Simulation summary

## ZnInGaO4 (R3m), Ta_Zn, orientationally averaged, ordered configuration, 1×10²⁰ cm⁻³ defects in the +3 charge state, without scattering by free carriers
PBEsol (partly with r²SCAN force constants) + T-matrix and Boltzmann transport results
remark: the same calculation in r2SCAN missed its lab check on dopants that give free carriers; the real, disordered material conducts heat much less well
lattice thermal conductivity at 300 K (with only the defect's mass change): 18.3 W/(m K)

## α-cristobalite SiO2(101) with 4.9 single silanols per nm², etch step (*NH)(*O)2SiF + HF(g) + HF(g) → (*NH)(*O)SiF2 + *OH + HF(g) (HF breaking the Si-O back bond, with a second HF as the proton's relay; NH in place of one of the site's O neighbours), 1.63 nm² cell
transition-state theory on rev-vdW-DF2//r²SCAN+rVV10 results
remark: r2SCAN+rVV10 missed its lab check on barriers; a higher saddle may lie on the way
log10 of the rate constant of crossing the barrier in s⁻¹ (from the adsorbed state, 25 °C): -11.3
log10 of the rate constant of crossing the barrier in s⁻¹ (from the adsorbed state, 250 °C): -1.6
log10 of the rate constant of crossing the barrier in s⁻¹ (from the adsorbed state, 600 °C): 3.6